At the HISS level, Sr2HgO2Br2 [C2/m] shows a theoretical widest gap near the Fermi level of 5.165 eV and a theoretical gap between filled and empty levels of 5.165 eV. At the r2SCAN meta-GGA level, a neutral O interstitial in RbK4CuSb2 [R-3m] (32-atom cell) shows a largest shift of a host atom of 0.406 Å.